{"compound": "magnesium oxide (MgO)", "space_group": "P6_3/mmc", "method": "r2SCAN", "shear elastic modulus [GPa]": 120, "Young's modulus [GPa]": 290, "experiment": "MgO (Fm-3m): shear modulus = 131 GPa, Young's modulus = 310 GPa (ceramic, 298 K)"}